DFT results

Ti3Cu4In (No. 123)
functional: DFT (r2SCAN)
DOS within ~0.4 eV of EF: 0.645 states/eV per atom
spin polarization near the Fermi level: 11.67 %
highest spin magnetic moment among all atomic sites: 0.962 Bohr magnetons

V5Se2S2 (No. 12), point defect S_Se×, calculated in a cell of 27 atoms
functional: HISS
DOS within ~0.4 eV of EF: 0.388 states/eV per atom

IrAg2Zn5 (No. 12), point defect N_i×, calculated in a cell of 32 atoms
functional: r2SCAN+SOC
DOS within ~0.4 eV of EF: 0.267 states/eV per atom

W2S3Te (No. 8), ultrathin sheet, 3-layer slab
functional: rVV10
cleavage energy: 0.6 J/m2

Rb2CuAuI4Br2 (Fmmm)
functional: DFT (r2SCAN)
mean atomic volume: 37 A^3/atom

(101) Ti4Fe5Ga surface (No. 123), 11.4-Å-thick slab
functional: DFT-PBEsol
surface formation energy: 3.0 J/m2

Zn2VO4 (C2/m)
functional: DFT-PBEsol
remark: without LO-TO splitting
maximum zone-center phonon frequency (no LO-TO splitting): 713 cm⁻¹

Pt3NiAl4 (No. 123), point defect V_Ni×, calculated in a cell of 32 atoms
functional: hybrid DFT (HSE06)
DOS within ~0.4 eV of EF: 0.302 states/eV per atom